| Compound | Symmetry | System | Theory | Remark | Result |
|---|---|---|---|---|---|
| isolated neutral Li–Na diatomic system | - | lowest electronic state found, spin-unrestricted | scalar-relativistic Hartree-Fock | unlike r2SCAN's | number of excess majority-spin electrons at a distance of 0.1 Å 2; number of excess majority-spin electrons at a distance of 0.125 Å 2; number of excess majority-spin electrons at a distance of 0.15 Å 2; number of excess majority-spin electrons at a distance of 0.45 Å 2 |
| SnAuCa | Imm2 | r2SCAN structure, axes a < b < c | PBEsol + Boltzmann transport with a constant mean free path | the same calculation in r2SCAN missed its lab check; a component's sign depends on the scattering that is assumed; so anisotropic that a polycrystal's value can lie far from the mean | low-field Hall coefficient R_0 for H ∥ a at T = 295 K -4.85 ×10⁻¹⁰ m³/C; ordinary low-field Hall coefficient R_H for B ∥ b at 295 K (negative for electrons) 14.3 ×10⁻¹⁰ m³/C; initial slope dρ_H/dB of the ordinary Hall resistivity at 295 K for B ∥ c (negative if electron-like) -6.63 ×10⁻¹⁰ m³/C; ordinary ⟨R_H⟩ (295 K, B → 0, orientation average) 0.958 ×10⁻¹⁰ m³/C |
| CdS | P63mc | I on S's site at the I2 stacking fault on (0001), charge +1 | DFT (r2SCAN) | not checked against measurements | dopant segregation energy at the site closest to the fault plane, taken from the side of the polar fault with the lower dopant energy, negative values meaning segregation is favored 0.009 eV; dopant segregation energy at the most favorable site near the fault, taken from the side of the polar fault with the lower dopant energy, negative values meaning segregation is favored -0.001 eV |
| scission of surface-bound W(CO)4 into surface-bound W(CO)3 and CO on W(110) | - | - | harmonic transition-state theory on optB88-vdW//rev-vdW-DF2 | the same calculation in rev-vdW-DF2 missed its lab check on barriers; the barrier may be far too high, as the path may not begin at the reactant's lowest pose | decadic logarithm of the forward rate coefficient in s⁻¹ at 200 °C 5.8; decadic logarithm of the forward rate coefficient in s⁻¹ at 300 °C 7.0; decadic logarithm of the forward rate coefficient in s⁻¹ at 400 °C 7.9; log10 k_b (s⁻¹ per site, unit coverages) at 300 °C 8.7 |
| an isolated pair of neutral Mo and Te atoms | - | lowest electronic state found, relative to the separate atoms | scalar-relativistic r2SCAN | not checked against measurements | pair interaction energy at an interatomic distance of 0.35 Å 8491.8 eV; pair interaction energy at an interatomic distance of 0.4 Å 5833.0 eV; pair interaction energy at an interatomic distance of 0.45 Å 4193.1 eV; pair interaction energy at an interatomic distance of 0.5 Å 3118.3 eV; pair interaction energy at an interatomic distance of 0.6 Å 1794.8 eV; pair interaction energy at an interatomic distance of 0.7 Å 1038.7 eV |
| Ga2O3 (amorphous) | - | O atom (bonded to 3 Ga; 2.91 Å from the defect) at interstitial H (charge -1; as H on metal; nearest metals Ga at 1.6 Å, Ga at 2.1 Å, Ga at 2.8 Å, Ga at 2.8 Å and Ga at 3.5 Å) | HSE06 on r2SCAN geometries | such values missed their lab check; a learned potential made the glass; usually not the lowest form at this charge | ¹⁷O quadrupole coupling constant (C_Q) 4.98 MHz |
| polar orthorhombic (space group No. 29) HfO2 co-substituted with Gd (6.25% of cation sites) and Sc (6.25% of cation sites) plus compensating O-site vacancies (3.12% of O sites) | - | stress-free, one quasi-random Hf28Gd2Sc2O62 cell | hybrid DFT (HSE06) | not checked against measurements | cell length a 5.252 angstrom; b 5.053 angstrom; lattice constant c 5.106 angstrom |
| C96H54 model of a-C:H at 36 at% H | - | one CH4 molecule, at one cell's lowest site, centred 2.8 Å from the nearest atom of the undisturbed glass, closest contact H to H 2.33 Å, at rest | r2SCAN+rVV10 | the glass is a bond-switching model | harmonic vibrational frequency of the guest's 13th highest mode with the glass atoms frozen 110 cm-1; harmonic vibrational frequency of the guest's 14th highest mode with the glass atoms frozen 90 cm-1 |
| N2H4* → 2 NH2* on Br-precovered Mo(110) (6.2 Br/nm²) | - | 1.12 nm² cell | rev-vdW-DF2 | this method missed its lab check on clean surfaces' barriers | activation barrier relative to the adsorbed reactant 0.53 eV; reverse activation energy relative to the separately adsorbed products 3.11 eV; transition-state energy relative to that on the clean surface, both referenced to the gas phase 0.48 eV |
| wurtzite gallium(III) nitride | - | Ti_i, charge +3, spin 1/2, about Cs symmetry, nucleus: Ga with 4 N at 1.83 to 2.21 Å, 1 Ti at 2.46 Å and 3 Ga at 2.63 to 2.72 Å, 2.46 Å from the atom with the most spin | r2SCAN on HSE06 geometries | the isotropic part lacks core polarization; in a test radical the isotropic part was over 25% off the all-electron value | isotropic hyperfine parameter a(⁶⁹Ga) 2.74 MHz; dipolar hyperfine coupling T(⁶⁹Ga) (A∥ = A_iso + 2T) 15.9 MHz |
| InGaZnO4 (amorphous, quench rate = 3 K/ps) | - | In atom (neighbours O at 2.08, 2.08, 2.10, 2.17 and 2.24 Å; nearest metal Zn at 2.89 Å), defect-free, quenched sample 1 | DFT (r2SCAN) | not checked against measurements; a learned potential made the glass | initial-state In 1s core-level binding energy shift relative to the In average in the defect-free film 0.24 eV |
| adsorbate-free Si(001)-(2x1) | - | band of the Si-Cl stretch of Cl bonded to Si (one mode per cell) at the reacting site after the step SiH3Cl(g) → SiH2Cl* + H* (at the two atoms of one dimer (bare Si and bare Si)), 2.4 nm² cell | rev-vdW-DF2 | the product may have lower forms | harmonic vibrational wavenumber ν̃ 498 cm-1 |
| *SiHCH3 → *CH3 + *SiH on the Si-terminated (111) facet of C54-TiSi2 | - | - | r2SCAN+rVV10//rev-vdW-DF2 | not checked against measurements | ΔE of reaction with adsorbates at infinite separation 0.38 eV |
| interstitial O in amorphous In-Ga-Zn oxide (In:Ga:Zn = 4:2:3) | - | charge -2, as an oxide ion, with O bonded to Zn at 1.88 Å, In at 2.10 Å, In at 2.18 Å | DFT (r2SCAN) | a learned potential made the glass | highest harmonic wavenumber of the defect with the host atoms frozen 600 cm-1; Bader charge q_Bader of that O -1.28 e |
| GaAs (gallium(III) arsenide) | F-43m | struck As lattice atom, bonded to 4 Ga, 144-atom cell at 0 K, kicked along [-0.2 -1 -0.57], 29° from pointing at a bonded neighbour, on a line that passes 1.2 Å from the Ga atom 2.1 Å ahead, one trajectory after a recoil of 22.6 eV | PBEsol on r2SCAN geometries | not checked against measurements | stored defect energy after relaxation 2.29 eV |
| gaseous NiPr | - | name: isopropylnitrene | binary-encounter-Bethe (BEB) theory on Hartree-Fock orbitals with an ωB97M-V threshold | not checked against measurements | k_iz (Maxwellian, T_e = 2 eV) 1.3e-16 m³/s; k_iz (Maxwellian, T_e = 3 eV) 1.2e-15 m³/s; k_iz (Maxwellian, T_e = 5 eV) 9.4e-15 m³/s; k_iz (Maxwellian, T_e = 10 eV) 5.7e-14 m³/s |